First-principles data

6L WS2 stack with AbA BcB AbA CaC BcB CaC stacking, stacking written from the bottom layer up, anion sites capitalized
functional: rev-vdW-DF2
remark: not checked against measurements; this method probably binds layers somewhat too strongly
interlayer binding energy (per interface): 22.58 meV/Å²